At the r2SCAN with semicore states level, a Zn atom (bonded to 5 O at 1.93 to 2.27 Å) in amorphous InGaZnO₄ cooled from the melt at 270 K/ps (defect-free, quenched sample 4) (remark: such values missed their lab check; a learned potential made the glass) shows a QCC C_Q for Zn-67 of 24.5 MHz.